Simulation summary

With DD-r2SCANH, we obtain for dolomite (CaMgC2O6) an offset of the lowest direct gap above the band gap computed with DD-r²SCANH of 0.53 eV.
Calculations on ZrAuZn2 (Cmcm) with DFT-r2SCAN yield a bulk elastic modulus of 126 GPa.
With DFT-r2SCAN, we obtain for tetragonal HfGeS (P4/nmm, tetragonal) a net spin moment of 0.00 μ_B/atom.
Calculations on hexagonal In2SrP2 (P6_3/mmc, hexagonal) with DFT-r2SCAN yield a ΔHf of -0.79 eV atom⁻¹.